Calculated properties

According to r²SCAN, an extra Zn atom in borophosphosilicate glass with 3 B and 2 P per 14 Si (charge +2, Fermi level at mid-gap, mean over cells' lowest sites) (remark: not checked against measurements; the glass is a bond-switching model) has an E_sol vs. bulk Zn of 1.81 eV and a solution energy referenced to the isolated Zn atom of 0.34 eV. At the r2SCAN+rVV10 on rescaled r2SCAN geometries level, B bound to the Co vacancy in CoSi2 (space group Fm-3m) (B next to 8 Si, including the vacancy's formation, B taken from B2H6 with release of H2, removed Co referred to the pure element) (remark: not checked against measurements) shows a solution energy E_sol excluding zero-point energy of 1.40 eV and an E_sol incl. r2SCAN ZPE of 1.03 eV. According to PBEsol on r2SCAN geometries, a Ni interstitial (Ni_i) in NbC (space group Fm-3m) (remark: not checked against measurements; the ideal crystal is unstable in this method) has an E_sol(Ni) vs. bulk Ni of 3.83 eV. According to r2SCAN+rVV10, one Kr atom in amorphous phase of Ga2O3 (at one cell's lowest site, centred 2.58 Å from the nearest atom of the undisturbed glass, closest contact Kr to O 2.89 Å) (remark: not checked against measurements; a learned potential made the glass) has an E_sol (vs. free gas, < 0 if bound) of 0.47 eV and an E_sol(with ZPE) − E_sol(without ZPE) of 0.02 eV. According to r²SCAN, an Os interstitial (Os_i) in Ta2C (space group P-3m1) (remark: not checked against measurements; a lower, disordered structure isn't counted) has an E_sol(Os) vs. bulk Os of 7.34 eV. At the optB86b-vdW on r2SCAN geometries level, Fe on Zr's site in ZrN (space group Fm-3m) (rich limits set by the pure elements or spontaneous vacancies, ignoring other compounds) (remark: not checked against measurements) shows a Fe impurity formation energy in the Zr-rich limit, referenced to bulk Fe of 3.55 eV and a Fe impurity formation energy in the N-rich limit, referenced to bulk Fe of 0.73 eV. At the r2SCAN+rVV10 on rescaled r2SCAN geometries level, O bound to the N vacancy in Ta4N5 (space group I4/m) (the lowest of the inequivalent N sites, O next to 5 Ta and 1 N, including the vacancy's formation, O taken from O2 gas, removed N referred to the pure element) (remark: not checked against measurements) shows a solution energy E_sol excluding zero-point energy of -1.41 eV and an E_sol incl. r2SCAN ZPE of -1.39 eV. According to r²SCAN, a Re interstitial (Re_i) in Nb4N3 (space group I4/mmm) (remark: not checked against measurements) has an E_sol(Re) vs. bulk Re of 7.31 eV.